Calculated properties

[DFT (r2SCAN)] TcO2·2H2O in No. 15: magnetic moment per atom = 0.0 μB/atom
[DFT (PBE)] Zr5Sn3 in P63/mcm: magnetic moment per atom = 0.0 μB/atom
[DFT (r2SCAN)] LiB in No. 191: magnetic moment per atom = 0.0 μB/atom
[DFT (PBE)] Be5O2N2 in No. 194: magnetic moment per atom = 0.0 μB/atom
[DFT (r2SCAN)] TlBa2SbO6 in No. 164: magnetic moment per atom = 0.0 μB/atom
[r2SCAN+rVV10] NaBiO2 in No. 43: magnetic moment per atom = 0.0 μB/atom
[r2SCAN+rVV10] NiF2 in No. 162: magnetic moment per atom = 0.2 μB/atom
[r2SCAN+rVV10] Ir3Se5Br in No. 8: magnetic moment per atom = 0.0 μB/atom